First-principles data

We ran DFT (PBE) on Ca3Zn3B2N6 (space group I4mm) and found that its volumetric mass density is 3.837 g cm⁻³, its mean nearest-neighbour distance is 1.784 Å, its unit-cell parameter a is 4.842 Å, its unit-cell parameter c is 15.58 Å, its mean Ca NN distance is 2.369 Å and its mean Zn NN distance is 1.952 Å. We ran PBE+D3 on ordered Si0.5Sn0.5 (space group R-3m) and found that its calculated bandgap is 0.48 eV.